[r2SCAN+rVV10] Si52N56H16 model of Si-rich a-SiN:H with 13% hydrogen content, reaction Si-Si + HCl → Si-Cl + H-Si of one molecule with one Si-Si bond, at one 2.41 Å bond picked as typical, with the attacked Si bonded to 1 H, 2 N and 1 Si, and the leaving Si to 3 N and 1 Si at angles of 107°, 110° and 111° to the bond, in the product (remark: the glass is a bond-switching model): Bader effective charge of the Si being attacked = 2.96 e, net Bader charge on the departing Si = 2.98 e, partial charge (Bader) on the molecule's Cl = -0.78 e, Bader charge on the transferred H atom = -0.68 e
[r2SCAN+rVV10] non-crystalline SiOₓ of composition x = 1.75 (Si40O70 cell), reaction Si-Si + NH3 → Si-NH2 + H-Si of one molecule with one Si-Si bond, at one 2.31 Å bond picked as typical, with the attacked Si bonded to 3 O and 1 Si, and the leaving Si to 3 O and 1 Si at angles of 104°, 112° and 113° to the bond, before the molecule comes (remark: the glass is a bond-switching model): Bader effective charge of the Si being attacked = 2.48 e, net Bader charge on the departing Si = 2.61 e